Compound; Space group; Functional; Result
LaZrAl4; F-43m, cubic; r2SCAN; "Al–Al nearest-neighbor distance 2.76 Å; closest La–Al contact distance 3.25 Å; closest Zr–Al contact distance 3.25 Å"
In5Bi; Cmmm, orthorhombic; r2SCAN; total DOS at the Fermi energy calculated with SOC 0.43 per eV per atom